DFT results

compound & case & functional & remark & core-level C 1s binding-energy shift (relative to C bonded to 3 H and C in gaseous HNEtMe) [eV] \\
\hline
a-SiO₂ (4.1 OH/nm²) & C atom (in C3H10N, which has no bond to the surface; bonded to 3 H and C) of reacted HNEtMe (turned into C3H10N (with H from the slab, with no bond to the surface)), adsorbed at an areal density of 0.69/nm² & PBEsol ΔSCF on r²SCAN+rVV10 geometries & not checked against measurements; one small patch, and a learned potential made the glass; the surface is metastable, as it has a lower form; other products may be lower & 0.24 \\